Calculated properties

Fe2S3 (ferric sulfide) (R-3c) (uniaxial strain ∥ [0001]: +3%, transverse dimensions constant) was studied in GGA-PBEsol (remark: doubtful), where its density of states within about 0.2 eV of the Fermi energy equals 0.480 states/eV per atom.
AuIn (P4/mmm) was studied in PBE+D3, where its density of states within about 0.2 eV of the Fermi energy equals 0.423 states/eV per atom.
MoVN2 (P4/mmm) (pressurized to 2.5 GPa) was studied in revPBE, where its density of states within about 0.2 eV of the Fermi energy equals 0.756 states/eV per atom.
Ti2Ru4PtAl3 (R3m) (+1.5% strain applied along the [0001] axis) was studied in GGA-PBE, where its density of states within about 0.2 eV of the Fermi energy equals 0.356 states/eV per atom, its strain energy per atom equals 2.496 meV/atom and its applied uniaxial stress (σ > 0 for tension) equals 3.877 GPa.
W (Im-3m) was studied in vdW-DF-cx, where its density of states within about 0.2 eV of the Fermi energy equals 0.464 states/eV per atom, its mean carrier speed at the Fermi energy equals 8.280 10⁵ m/s, its GH equals 159.6 GPa, its E_VRH equals 412.3 GPa, its elastic constant C11 equals 551.0 GPa and its elastic constant C12 equals 219.6 GPa. Experiment gives it a shear modulus of 158 GPa, a Young's modulus of 415 GPa (bcc), a C11 of 517 GPa (single crystal, 298 K) and a C12 of 204.5 GPa (single crystal, 300 K, adiabatic).
Pt3SeS5 (P3m1) (under biaxial strain of +1.5% in the (0001) plane) was studied in GGA-PBE (remark: doubtful), where its density of states within about 0.2 eV of the Fermi energy equals 0.070 states/eV per atom.
CdSmPd (P-62m) was studied in LDA (VWN), where its density of states within about 0.2 eV of the Fermi energy equals 5.066 states/eV per atom, its spin polarization near EF equals 92.21 % and its largest local magnetic moment (spin contribution) equals 5.609 μ_B.
Pd4GeSi (P-6m2) (pressurized to 2.5 GPa) was studied in WC, where its density of states within about 0.2 eV of the Fermi energy equals 0.461 states/eV per atom.